compound, case, functional, remark, result
C at the asymmetric 52.2° grain boundary (3 -4 0)/(2 -11 10) (Σ75) in fcc Rh, "lowest arrangement found, 5.54 solute atoms per nm²", LAK + Landauer transport, the same calculation in r2SCAN missed its lab check on pure metals' clean boundaries; the solute changed the boundary's structure; a lower structure may exist, impurity-induced excess boundary resistance (resistance × area) 0.103 fΩ m²; AR 0.506 fΩ m²; mean probability of electron backscattering into the (3 -4 0) grain for incidence from that grain 54.4 %; mean probability of electron backscattering into the (2 -11 10) grain for incidence from that grain 54.0 %; Landauer conductance per unit area 1.072 ×10¹⁵ S/m²
P substituting for Al at the Σ7 (321)[-111] symmetric tilt grain boundary in CsCl-type NiAl, 1.09 solute atoms per nm², LAK + Landauer transport, the same calculation in r2SCAN missed its lab check on pure metals' clean boundaries; may not be converged, impurity-induced excess boundary resistance (resistance × area) 0.082 fΩ m²; AR 0.873 fΩ m²; mean electron reflectivity 47.7 %; Landauer conductance per unit area 0.5459 ×10¹⁵ S/m²
C at the 70° (10 -6 -4 1)/(8 -6 -2 -9) asymmetric GB in hcp Ru, "minimum-energy arrangement found, solute density 1.99 atoms nm⁻²", r2SCAN + Landauer transport, this method missed its lab check on pure metals' clean boundaries; the solute changed the boundary's structure; a lower structure may exist, impurity-induced excess boundary resistance (resistance × area) -0.026 fΩ m²; AR 0.733 fΩ m²; mean probability of electron backscattering into the (10 -6 -4 1) grain for incidence from that grain 50.7 %; mean probability of electron backscattering into the (8 -6 -2 -9) grain for incidence from that grain 56.6 %; Landauer conductance per unit area 0.7314 ×10¹⁵ S/m²
P at the Σ9 (221)[1-10] symmetric tilt grain boundary in fcc Ir, "interstitial, 1.13 solute atoms per nm²", PBEsol+SOC + Landauer transport, the same calculation in r2SCAN missed its lab check on pure metals' clean boundaries; may not be converged, impurity-induced excess boundary resistance (resistance × area) 0.022 fΩ m²; AR 0.693 fΩ m²; mean electron reflectivity 56.5 %; Landauer conductance per unit area 0.8150 ×10¹⁵ S/m²
Sc at the Σ3 (111)[1-10] symmetric tilt grain boundary in bcc Mo, "substituting for Mo, 1.45 solute atoms per nm²", PBEsol + Landauer transport, the same calculation in r2SCAN missed its lab check on pure metals' clean boundaries; may not be converged, impurity-induced excess boundary resistance (resistance × area) 0 fΩ m²; AR 0.773 fΩ m²; mean electron reflectivity 49.2 %; Landauer conductance per unit area 0.6366 ×10¹⁵ S/m²
Cl at the asymmetric 31° grain boundary (-5 -3 4)/(-3 2 1) in θ-CuAl2, "minimum-energy arrangement found, solute density 3.63 atoms nm⁻²", PBEsol + Landauer transport, the same calculation in r2SCAN missed its lab check on pure metals' clean boundaries; the solute changed the boundary's structure, impurity-induced excess boundary resistance (resistance × area) 0.588 fΩ m²; AR 1.52 fΩ m²; mean probability of electron backscattering into the (-5 -3 4) grain for incidence from that grain 60.4 %; mean probability of electron backscattering into the (-3 2 1) grain for incidence from that grain 59.2 %; Landauer conductance per unit area 0.3936 ×10¹⁵ S/m²
Ru-decorated Σ5(001) twist GB in fcc-Cu, "taking the place of copper atoms, 1.56 solute atoms per square nanometre", PBEsol + Landauer transport, the same calculation in r2SCAN missed its lab check on pure metals' clean boundaries; what a magnetic solute adds depends strongly on the functional; the functionals differ on the solute's moment; may not be converged; its magnetic state is unsure, impurity-induced excess boundary resistance (resistance × area) 0.184 fΩ m²; AR 0.344 fΩ m²; mean electron reflectivity 27.7 %; Landauer conductance per unit area 0.8033 ×10¹⁵ S/m²
boron substituted for silicon at the (110) twin boundary in MnP-structured NiSi, 1.47 solute atoms/nm², LAK + Landauer transport, the same calculation in r2SCAN missed its lab check on pure metals' clean boundaries; may not be converged, impurity-induced excess boundary resistance (resistance × area) 0.020 fΩ m²; AR 1.20 fΩ m²; mean electron reflectivity 41.9 %; Landauer conductance per unit area 0.3483 ×10¹⁵ S/m²
Sn on the Co site at the Σ11 (113)[1-10] symmetric tilt grain boundary of fluorite-structured CoSi2, 2.13 solute atoms/nm², LAK + Landauer transport, the same calculation in r2SCAN missed its lab check on pure metals' clean boundaries; may not be converged, impurity-induced excess boundary resistance (resistance × area) 0.57 fΩ m²; AR 2.63 fΩ m²; mean electron reflectivity 67.7 %; Landauer conductance per unit area 0.2572 ×10¹⁵ S/m²
substitutional S on Si sites at the (113) twin boundary in C54 TiSi2, "1.4 at./nm² of solute, a < b < c", LAK + Landauer transport, the same calculation in r2SCAN missed its lab check on pure metals' clean boundaries; may not be converged, impurity-induced excess boundary resistance (resistance × area) 0.38 fΩ m²; AR 2.04 fΩ m²; mean electron reflectivity 55.3 %; Landauer conductance per unit area 0.2707 ×10¹⁵ S/m²
Mo substituting for Si at the asymmetric 60° grain boundary (-9 3 4)/(-5 -1 20) in C11b MoSi2, "most stable configuration found, antisite areal density 3.32 nm⁻²", r2SCAN + Landauer transport, "this method missed its lab check on pure metals' clean boundaries; includes any change in the boundary's own structure; sensitive to the cell, as the crystal has few channels", impurity-induced excess boundary resistance (resistance × area) 6.6 fΩ m²